1. NbVO4 (P21/c): r2SCAN+U bulk modulus B0 219 GPa
2. SrInMoF6 (P-31c): HSE06 max. abs. magnetic moment per Mo atom (within atomic spheres) 1.76 μB
3. C6H6ClCuNO3 (#2): r2SCAN+rVV10 number of electrons in occupied 2p states per N atom 3.6, N 2p-band center vs. VBM (occupied states) -5.46 eV, number of electrons in occupied 1s states per H atom 0.6, H 1s-band center vs. VBM (occupied states) -6.92 eV, number of electrons in occupied 3d states per Cu atom 9.3, Cu 3d-band center vs. VBM (occupied states) -2.41 eV
4. Sn2Ir6B (#225): r²SCAN shear modulus of elasticity 125 GPa, modulus of elasticity in tension 326 GPa, Poisson's ratio 0.30, volumetric mass density 17.7 g cm⁻³, B 275 GPa, Ranganathan–Ostoja-Starzewski anisotropy index 0.00
5. Gd3AsS5Cl2 (#9): r²SCAN EFG tensor eigenvalue Vzz for As -16.6 ×10²¹ V/m², As quadrupolar asymmetry parameter ηQ 0.07, As quadrupolar coupling magnitude 125 MHz, highest ν_NQR(As) 62.5 MHz
6. IrRhLa2P2O2 (#115): r²SCAN Drude plasma frequency 3.30 eV, Fermi-surface rms average of vF 3.97 ×10⁵ m/s, ρλ 20.5 ×10⁻¹⁶ Ω m², min. plasma freq. 0.24 eV, maximum Drude plasma frequency 4.04 eV, ρ × λ (best axis) 13.7 ×10⁻¹⁶ Ω m²
7. Ir2Sr2Si2B (#12), Ir-193 Mossbauer data: r²SCAN Ir isomer shift relative to Ir metal 1.13 mm/s
8. PdLaTe (#187): r2SCAN+rVV10 (remark: metallic, and in good metals electrons carry most of the heat) B/G 2.26, longitudinal elastic wave velocity (vl) 4.11 km/s, transverse sound velocity 2.17 km/s, average sound velocity 2.43 km/s, θ_Debye 246 K, amorphous limit of the lattice thermal conductivity 0.55 W/mK